- baddeleyite-type HfO2, Fe(Hf), charge 0, spin 2, about C1 symmetry, nucleus: O with 1 Fe at 2.06 Å and 3 Hf at 2.17 to 2.42 Å, 2.06 Å from the atom with the most spin: HSE06 (remark: the ground state is unsure) ¹⁷O hyperfine coupling (A_xx + A_yy + A_zz)/3 -4.98 MHz, oxygen-17 anisotropic hyperfine constant b, defined by A∥ = a + 2b 1.48 MHz, quadrupolar coupling constant χ of oxygen-17 -4.08 MHz, asymmetry parameter η 0.16, net spin within the atom's Voronoi cell 0.002 electrons, s contribution to the site's PAW-sphere spin magnetisation 0.002 electrons